RPBE at r2SCAN's lattice run on monoclinic HfO2 (space group P21/c), C on O's site next to S on O's site, charge +2, at a 3-fold site of O, C1 symmetry (remark: the structure may be metastable in r2SCAN) finished: C-O bond distance at the defect site = 1.529 Å